Compound & System & Method & Remark & Change in apparent activation energy relative to the clean surface, both measured from the gas phase [eV] \\
\hline
the reaction Si2Cl6* → SiCl2SiCl3* + Cl* on Si-terminated PtSi(011) (axes b < a < c) precovered with 5.7 Cl per nm² & 1.58 nm² cell & optB88-vdW//rev-vdW-DF2 & the same calculation in rev-vdW-DF2 missed its lab check on clean surfaces' barriers; the surface itself rearranges; DFT didn't follow the whole path; it binds differently on the clean surface & 1.82 \\
HCOOH* → CHOH* + O* on Cp-precovered Ru(10$\bar{1}$5) (1.8 Cp/nm²) & slab cell with a surface area of 1.69 nm² & RPBE//rev-vdW-DF2 & the clean surface was searched harder than the layer; the clean surface's cell may differ in width & 0.12 \\
surface reaction SiHCl$_{3}$* → SiHCl$_{2}$* + Cl* on the (110) face of CsCl-type RuSi with mixed Ru–Si termination and 16.5 preadsorbed Ru per nm² & slab cell with a surface area of 0.97 nm² & rev-vdW-DF2 & this method missed its lab check on clean surfaces' barriers; the program warned about an electronic state; the saddle is mainly another motion than the bond's breaking; the clean surface's value is doubtful; further bonds break past the saddle & -0.84 \\
reaction Rh(Cp)* → Rh(cyclo[CCHCHCHCH])* + H* on Al/Rh-terminated RhAl(110) precovered with 3.0 Cl per nm² & slab cell with a surface area of 1.01 nm² & optB88-vdW//rev-vdW-DF2 & the same calculation in rev-vdW-DF2 missed its lab check on clean surfaces' barriers; it binds differently on the clean surface & 0.07 \\
HI* dissociation into H* and I* on CH$_{2}$CHCHCH$_{2}$-covered Mo(110) (CH$_{2}$CHCHCH$_{2}$ coverage 1.8 nm⁻²) & slab cell with a surface area of 1.12 nm² & r2SCAN+rVV10//rev-vdW-DF2 & the same calculation in rev-vdW-DF2 missed its lab check on clean surfaces' barriers; the layer has a lower arrangement that the search missed; the clean surface was searched harder than the layer; the saddle is mainly another motion than the bond's breaking; the clean surface's value is doubtful & 0.21 \\
decomposition of SiH$_{2}$Cl$_{2}$* to SiH$_{2}$Cl* + Cl* over Co/Si-terminated CoSi(100) in the presence of coadsorbed CO (3.4 nm⁻²) & slab cell with a surface area of 1.17 nm² & RPBE//rev-vdW-DF2 & the barrier may be too high, as the path starts above the reactants' lowest state; the clean surface's value is doubtful & 0.39 \\
reaction Cu(hfac)(cod)* → Cu(hfac)* + cod* on Al-terminated θ-CuAl2(001) precovered with 15.9 Al per nm² & 1.83 nm² cell, cod: 1,5-cyclooctadiene, hfac: hexafluoroacetylacetonate & rev-vdW-DF2 & this method missed its lab check on clean surfaces' barriers; the saddle has no imaginary mode on a rigid slab; the surface itself rearranges; it binds differently on the clean surface & -0.03 \\
reaction NiCp(NO)* + H* → Ni(NO)* + CpH* on Si-terminated NiSi2(111) precovered with 7.8 H per nm² & slab cell with a surface area of 1.15 nm² & r2SCAN+rVV10//rev-vdW-DF2 & the same calculation in rev-vdW-DF2 missed its lab check on clean surfaces' barriers; the surface itself rearranges; the layer rearranges into a higher form than its reference, and a lower one may exist; the clean surface was searched harder than the layer; DFT didn't follow the whole path; it binds differently on the clean surface & 0.85 \\